Computed values

- tetragonal LaPt2SiZn (P4/nmm): PET-MAD-S 1.6 (machine-learned potential) elastic tensor component C44 45.20 GPa, ν (Hill average) 0.411, longitudinal wave speed cL in a polycrystal 3.687 km/s, speed of sound (shear waves, polycrystal) 1.431 km/s, Debye temperature derived from elastic moduli 182.1 K
- Sc5AuAl4 (P4/mmm): PET-OMAD-S (machine-learned potential) elastic tensor component C44 80.04 GPa, ν (Hill average) 0.280, longitudinal wave speed cL in a polycrystal 5.347 km/s, speed of sound (shear waves, polycrystal) 2.954 km/s, Debye temperature derived from elastic moduli 368.9 K
- tetragonal PtRh2V3 (P4/mmm): PET-MAD-S 1.6 (machine-learned potential) elastic tensor component C44 103.5 GPa, ν (Hill average) 0.311, longitudinal wave speed cL in a polycrystal 5.571 km/s, speed of sound (shear waves, polycrystal) 2.917 km/s, Debye temperature derived from elastic moduli 406.5 K
- rhombohedral AlCMo2 (R3m): MACE-MPA-0 (machine-learned potential) elastic tensor component C44 103.9 GPa, ν (Hill average) 0.282, longitudinal wave speed cL in a polycrystal 6.614 km/s, speed of sound (shear waves, polycrystal) 3.644 km/s, Debye temperature derived from elastic moduli 510.3 K
- tetragonal AlGa2Ir3 (P4/mmm): PET-MAD-S 1.6 (machine-learned potential) elastic tensor component C44 100.2 GPa, ν (Hill average) 0.318, longitudinal wave speed cL in a polycrystal 4.613 km/s, speed of sound (shear waves, polycrystal) 2.385 km/s, Debye temperature derived from elastic moduli 332.1 K
- tetragonal As2LaZn (P4/nmm): GGA-PBEsol elastic tensor component C44 29.91 GPa, ν (Hill average) 0.313, longitudinal wave speed cL in a polycrystal 4.047 km/s, speed of sound (shear waves, polycrystal) 2.111 km/s, Debye temperature derived from elastic moduli 254.2 K
- MgPt3O8 (R-3m): MACE-MPA-0+D3(BJ) (machine-learned potential) elastic tensor component C44 26.03 GPa, ν (Hill average) 0.272
- hexagonal Co5Ni (P-62m): MEAM (force field) elastic tensor component C44 77.83 GPa, ν (Hill average) 0.312, longitudinal wave speed cL in a polycrystal 5.975 km/s, speed of sound (shear waves, polycrystal) 3.120 km/s, Debye temperature derived from elastic moduli 466.8 K
- tetragonal Cl4Cs2Mg (I4/mmm): r²SCAN elastic tensor component C44 4.10 GPa, ν (Hill average) 0.316, longitudinal wave speed cL in a polycrystal 3.184 km/s, speed of sound (shear waves, polycrystal) 1.652 km/s, Debye temperature derived from elastic moduli 174.2 K
- tetragonal AlIn2N4Sc (I-4): PET-OMat-S (machine-learned potential) elastic tensor component C44 81.48 GPa, ν (Hill average) 0.312, longitudinal wave speed cL in a polycrystal 6.443 km/s, speed of sound (shear waves, polycrystal) 3.366 km/s, Debye temperature derived from elastic moduli 462.9 K
- tetragonal Ca4Ga2N (I41/amd): PET-OMAD-S (machine-learned potential) elastic tensor component C44 35.47 GPa, ν (Hill average) 0.202, longitudinal wave speed cL in a polycrystal 5.272 km/s, speed of sound (shear waves, polycrystal) 3.222 km/s, Debye temperature derived from elastic moduli 375.8 K
- rhombohedral AuGaPd2Sc4 (R-3m): PET-OMat-S (machine-learned potential) elastic tensor component C44 26.50 GPa, ν (Hill average) 0.368, longitudinal wave speed cL in a polycrystal 4.308 km/s, speed of sound (shear waves, polycrystal) 1.966 km/s, Debye temperature derived from elastic moduli 247.7 K
- tetragonal AlNbNi2 (P4/mmm): MACE-MPA-0 (machine-learned potential) elastic tensor component C44 115.4 GPa, ν (Hill average) 0.317, longitudinal wave speed cL in a polycrystal 6.396 km/s, speed of sound (shear waves, polycrystal) 3.312 km/s, Debye temperature derived from elastic moduli 467.8 K; vs lab value: AlNbNi2 (Heusler, Fm-3m): Debye temperature = 280 K
- tetragonal AgSe5Sn4 (I4/m): PET-OMAD-S (machine-learned potential) elastic tensor component C44 10.15 GPa, ν (Hill average) 0.348, longitudinal wave speed cL in a polycrystal 3.460 km/s, speed of sound (shear waves, polycrystal) 1.672 km/s, Debye temperature derived from elastic moduli 192.4 K
- SrAgCu2Sb2 (P-3m1): PET-MAD-S 1.6 (machine-learned potential) elastic tensor component C44 20.40 GPa, ν (Hill average) 0.383, longitudinal wave speed cL in a polycrystal 3.391 km/s, speed of sound (shear waves, polycrystal) 1.477 km/s, Debye temperature derived from elastic moduli 176.9 K
- monoclinic AgPdV2 (C2/m): MACE-MPA-0 (machine-learned potential) elastic tensor component C44 88.33 GPa, ν (Hill average) 0.336, longitudinal wave speed cL in a polycrystal 5.011 km/s, speed of sound (shear waves, polycrystal) 2.488 km/s, Debye temperature derived from elastic moduli 337.7 K